molybdenum ditelluride (space group P-6m2), 2D slab, 2 layers
functional: rVV10
theoretical band gap Eg: 0.9 eV
measured: MoTe2 (phase not stated): optical gap 1.1 eV (monolayer, approximate optical transition energy)